Calculated properties

fluorinated monoclinic HfO₂(1̄11) with a surface F density of 18.3 × 10¹⁴ cm⁻², surface F atom (bonded to Hf, and to Al of the adsorbate; 0.1 Å above the adsorbate-free surface's top heavy atom; one of 2 alike) beside reacted AlHMe2 (split into CH3Al (on F) and CH4 (with no bond to the surface)), areal coverage of 0.76 per square nanometer; r2SCAN+rVV10 (remark: the surface is metastable, as it has a lower form; other products may be lower); interatomic distance between bonded F and Hf atoms 2.15 angstrom; F(surface)-Al(adsorbate) bond distance 1.75 angstrom